Simulation summary

Within r2SCAN+rVV10 with HSE06 band edges, Pbca PdSe2(001) on I4/mmm Ba2ZnN2(001) is found to have a hole barrier from PdSe<sub>2</sub> into Ba<sub>2</sub>ZnN<sub>2</sub> of -0.06 eV. amorphous SiO<sub>2</sub>/largely crystalline HfO<sub>2</sub> with a layer of Pm-Zr oxide containing 50% Pm and 50% Zr at a coverage of 3.6×10¹⁴ cations/cm² was studied in r2SCAN meta-GGA (remark: a learned potential made the glass; this method failed its lab check), where its threshold-voltage change (ΔV<sub>TH</sub>) equals -0.258 V, its thickness gain equals 1.333 Å and its energy relative to the crystalline oxide, normalised per cation equals 0.050 eV. In<sub>x</sub>Al<sub>1−x</sub>As (x = 0.8125)/In<sub>0.4375</sub>Ga<sub>0.5625</sub>As<sub>0.6875</sub>Sb<sub>0.3125</sub> on a (001) InP substrate was studied in HSE06 + spin-orbit coupling, where its electron barrier from In<sub>0.8125</sub>Al<sub>0.1875</sub>As into In<sub>0.4375</sub>Ga<sub>0.5625</sub>As<sub>0.6875</sub>Sb<sub>0.3125</sub> equals 0.057 eV, its hole barrier from In<sub>0.8125</sub>Al<sub>0.1875</sub>As into In<sub>0.4375</sub>Ga<sub>0.5625</sub>As<sub>0.6875</sub>Sb<sub>0.3125</sub> equals -0.406 eV, its calculated bandgap of In<sub>0.8125</sub>Al<sub>0.1875</sub>As equals 0.751 eV and its calculated bandgap of In<sub>0.4375</sub>Ga<sub>0.5625</sub>As<sub>0.6875</sub>Sb<sub>0.3125</sub> equals 0.401 eV. a-ZrO<sub>2</sub> with a crystalline Pt<sub>3</sub>Ir metal gate, with 7 O/nm² at the interface was studied in r2SCAN meta-GGA (remark: a learned potential made the glass), where its vacuum work function of the separated metal slab equals 6.774 eV and its unrelaxed W<sub>ad</sub> equals 1.723 J/m2. a-Sc<sub>0.7</sub>Al<sub>0.3</sub>O<sub>1.5</sub> in contact with GaN was studied in dielectric-dependent PBE0 (remark: a learned potential made the glass), where its calculated band gap of the dielectric equals 6.297 eV. Within a dielectric-dependent hybrid + spin-orbit coupling, KTa0.5Nb0.5O3/Sr0.5Ca0.5SnO3 on SrTiO3(001) is found to have a hole barrier from KTa<sub>0.5</sub>Nb<sub>0.5</sub>O<sub>3</sub> into Sr<sub>0.5</sub>Ca<sub>0.5</sub>SnO<sub>3</sub> of 0.515 eV, a calculated bandgap of KTa<sub>0.5</sub>Nb<sub>0.5</sub>O<sub>3</sub> of 3.378 eV and a calculated bandgap of Sr<sub>0.5</sub>Ca<sub>0.5</sub>SnO<sub>3</sub> of 4.999 eV. Within r2SCAN+rVV10 with HSE06 band edges, the orthorhombic Ag<sub>2</sub>SeO<sub>4</sub> (011)/cubic CdSe (110) heterojunction is found to have a hole barrier from Ag<sub>2</sub>SeO<sub>4</sub> into CdSe of -0.95 eV and an electron barrier from CdSe into Ag<sub>2</sub>SeO<sub>4</sub> of -0.30 eV. the Zr-ended CaZrO<sub>3</sub> (010)/Sn (100) interface was studied in r2SCAN+rVV10 (remark: this method failed a lab check: a work of adhesion's change between two substrates), where its interfacial cleavage energy equals 0.70 J/m2, its W<sub>adh</sub> (upper limit 2 × metal surface energy) equals 0.70 J/m2 and its Young contact angle θ<sub>Y</sub> equals 80 °. TiRh<sub>3</sub> on a Ge (111) substrate was studied in r2SCAN meta-GGA, where its interfacial energy equals 0.18 J/m2. wurtzite-derived Zn<sub>2</sub>PN<sub>3</sub> (100) covered by tetragonal Ti<sub>5</sub>Te<sub>4</sub> (110) was studied in r2SCAN+rVV10, where its shortest interatomic distance across the interface equals 2.10 Å and its interface dipole barrier equals 0.01 eV. Within r2SCAN meta-GGA, ZrCr<sub>2</sub> on an InP (001) substrate is found to have an interfacial energy of -0.56 J/m2. Within HSE06 + spin-orbit coupling, In<sub>0.375</sub>Al<sub>0.125</sub>Ga<sub>0.5</sub>P/Al<sub>x</sub>Ga<sub>1−x</sub>As (x = 0.6875) on a (001) GaAs substrate is found to have an electron barrier from In<sub>0.375</sub>Al<sub>0.125</sub>Ga<sub>0.5</sub>P into Al<sub>0.6875</sub>Ga<sub>0.3125</sub>As of -0.005 eV, a hole barrier from In<sub>0.375</sub>Al<sub>0.125</sub>Ga<sub>0.5</sub>P into Al<sub>0.6875</sub>Ga<sub>0.3125</sub>As of -0.145 eV, a calculated bandgap of In<sub>0.375</sub>Al<sub>0.125</sub>Ga<sub>0.5</sub>P of 2.104 eV and a calculated bandgap of Al<sub>0.6875</sub>Ga<sub>0.3125</sub>As of 1.954 eV. the ZrSi (210)/Sn (100) interface was studied in r2SCAN+rVV10, where its interfacial cleavage energy equals 1.61 J/m2, its W<sub>adh</sub> (upper limit 2 × metal surface energy) equals 1.19 J/m2, its Young contact angle θ<sub>Y</sub> equals 0 ° and its interface spacing equals 2.33 Å. orthorhombic Ag<sub>2</sub>O<sub>3</sub> (010) covered by hexagonal WC (11-20) was studied in r2SCAN+rVV10 (remark: this method failed a lab check: work of separation), where its work of separation (WoS) equals 7.17 J/m2. tetragonal SnO (001) covered by corundum-type Mg<sub>4</sub>Nb<sub>2</sub>O<sub>9</sub> (0001) was studied in r2SCAN+rVV10, where its work of separation (WoS) equals 0.38 J/m2, its shortest interatomic distance across the interface equals 3.01 Å and its interface dipole barrier equals 0.40 eV. I-42d AgAlTe2(101) on F-43m YNiBi(110) was studied in r2SCAN+rVV10, where its work of separation (WoS) equals 1.08 J/m2, its shortest interatomic distance across the interface equals 2.33 Å and its interface dipole barrier equals 0.76 eV. Within r2SCAN+rVV10, F-43m AlAs(111)A on F-43m InP(111)B, fit 3 is found to have an interfacial separation energy per unit area of 2.61 J/m2, a shortest interatomic distance across the interface of 2.36 Å and an interface dipole potential step of -0.44 eV. Within dielectric-dependent PBE0, a-Si<sub>0.8</sub>Ti<sub>0.2</sub>O<sub>1.22</sub>N<sub>0.52</sub> in contact with 4H-SiC (remark: a learned potential made the glass) is found to have a calculated band gap of the dielectric of 5.438 eV. TiSi<sub>2</sub> on a BAs (110) substrate was studied in r2SCAN with HSE06 band edges (remark: this method failed a lab check: a barrier's change between two contacts on one III–V crystal; this method failed a lab check: a barrier's change between two nitrides or other such compounds on Si or Ge), where its n-type barrier height equals 1.33 eV and its p-type barrier height equals 0.43 eV. Within r2SCAN+rVV10, orthorhombic ScSi (001) covered by tetragonal ZrAl<sub>3</sub> (001) is found to have a work of separation (WoS) of 2.30 J/m2, a shortest interatomic distance across the interface of 2.60 Å and a contact potential difference Φ(ZrAl<sub>3</sub>) − Φ(ScSi) of 0.52 eV. Within r2SCAN meta-GGA, Sb in place of Si at the interface of CoSi2(111) on Si(111), type B (1.95×10¹⁴ per cm²) (remark: the contact is strongly strained; a lone dopant may differ; an idealized interface; this method failed its lab check) is found to have an energy on the substitutional site in the interior of Si relative to the main interface site of 0.84 eV, an E(Si site, 6th atomic layer of Si) − E(main interface site) of 0.74 eV, an energy at the substitutional site in the third Si atomic layer relative to the main interface site of 0.54 eV, a substitutional impurity energy in the second atomic plane of silicon, referenced to the principal interface site of 0.00 eV, an energy change on moving the impurity from the main interface site to a substitutional site in the first silicon atomic layer of 0.19 eV and an energy change on moving the impurity from the main interface site to the Si site in the bulk of CoSi<sub>2</sub> of 1.15 eV. Within r2SCAN+rVV10, tetragonal SnO<sub>2</sub> (100) covered by tetragonal AlInP<sub>2</sub> (112) [zincblende (110)] is found to have a work of separation (WoS) of 1.26 J/m2, a shortest interatomic distance across the interface of 1.68 Å and an interface dipole barrier of -0.55 eV. Within r2SCAN+rVV10, Ti(0001) on ZrSi(210) (FeB structure) (remark: this method failed its lab check) is found to have an interfacial cleavage energy of 3.77 J/m2, a W<sub>adh</sub> (upper limit 2 × metal surface energy) of 3.77 J/m2 and a Young contact angle θ<sub>Y</sub> of 55 °. Within r2SCAN meta-GGA, Hf<sub>5</sub>Ga<sub>3</sub> on an InAlAs<sub>2</sub> (001) substrate is found to have an interfacial energy of -0.06 J/m2. monoclinic Y<sub>2</sub>GeO<sub>5</sub> (20-1) covered by rhombohedral YOF (0001) was studied in r2SCAN+rVV10, where its work of separation (WoS) equals 1.07 J/m2, its shortest interatomic distance across the interface equals 2.21 Å and its interface dipole barrier equals -0.43 eV. Within r2SCAN+rVV10 with HSE06 band edges, the cubic RbBr (100)/cubic C (100) heterojunction is found to have a hole barrier from RbBr into C of -0.51 eV and an electron barrier from C into RbBr of -0.45 eV. Within r2SCAN meta-GGA, a-HfSiO<sub>4</sub> with a Zr<sub>3</sub>V metal gate (remark: a learned potential made the glass; this method failed a lab check: effective work function on HfO₂) is found to have a metal gate effective work function of 3.880 eV. β-(Al<sub>x</sub>Ga<sub>1−x</sub>)<sub>2</sub>O<sub>3</sub> (x = 0.375)/β-AlGaO<sub>3</sub> on a (010) β-Ga<sub>2</sub>O<sub>3</sub> substrate was studied in a dielectric-dependent hybrid + spin-orbit coupling, where its electron barrier from β-Al<sub>0.75</sub>Ga<sub>1.25</sub>O<sub>3</sub> into β-AlGaO<sub>3</sub> equals 0.318 eV, its calculated bandgap of β-Al<sub>0.75</sub>Ga<sub>1.25</sub>O<sub>3</sub> equals 5.781 eV and its calculated bandgap of β-AlGaO<sub>3</sub> equals 6.116 eV. Within r2SCAN+rVV10, Al3Sc(111) on AlN(11−20) (wurtzite structure) (remark: this method failed its lab check) is found to have an interfacial cleavage energy of 1.93 J/m2, a W<sub>adh</sub> (upper limit 2 × metal surface energy) of 1.93 J/m2 and a Young contact angle θ<sub>Y</sub> of 74 °. Within r2SCAN+rVV10 with HSE06 band edges, the rhombohedral MgAl<sub>2</sub>Se<sub>4</sub> (0001)/orthorhombic Ca<sub>3</sub>GeO (110) heterojunction is found to have a hole barrier from MgAl<sub>2</sub>Se<sub>4</sub> into Ca<sub>3</sub>GeO of -1.86 eV and an electron barrier from Ca<sub>3</sub>GeO into MgAl<sub>2</sub>Se<sub>4</sub> of -0.51 eV. Within r2SCAN meta-GGA, a-HfSiO<sub>4</sub> with a crystalline Ti<sub>3</sub>WC<sub>4</sub> metal gate, with 4.5 O/nm² at the interface (remark: a learned potential made the glass; this method failed its lab check) is found to have a metal gate effective work function of 4.122 eV. a-HfO<sub>2</sub> with a Ba<sub>3</sub>Sc metal gate was studied in r2SCAN meta-GGA (remark: a learned potential made the glass), where its vacuum work function of the separated metal slab equals 2.480 eV.